Computed values

At the DFT-LDA level, Hf2SSe2Te (#156) shows a density of electronic states g(E) within roughly 0.2 eV on either side of the Fermi level of 0.211 states/eV per atom.